Simulation summary

According to r2SCAN with HSE06 band edges, the Mg self-interstitial (Mg<sub>i</sub>) in MgBeSe<sub>2</sub> (I-42d) (in the growth environment that most promotes this defect) (remark: further charges may be stable) has a formation energy with Fermi level in mid gap of 2.45 eV.
According to r2SCAN with HSE06 band edges, Li incorporated on the Sr sublattice (Li<sub>Sr</sub>) in SrZr<sub>4</sub>(PO<sub>4</sub>)<sub>6</sub> (R-3) (in the growth environment that most promotes this defect) (remark: further charges may be stable) has a formation energy with Fermi level in mid gap of -0.24 eV.
According to r2SCAN+rVV10 with HSE06 band edges, a H monovacancy (V<sub>H</sub>) in C<sub>10</sub>H<sub>8</sub>N<sub>6</sub>Se<sub>2</sub>Zn (Cmce) (16g site (0.11, 0.18, 0.06), chemical potentials set by the decomposition products) has a formation energy with Fermi level in mid gap of 1.16 eV.
According to r2SCAN with HSE06 band edges, Dy on the Ag site in trigonal Ag2InGaO4 (P-3m1) (at the chemical potentials of the host's decomposition phases) (remark: further charges may be stable) has a formation energy with Fermi level in mid gap of 4.13 eV.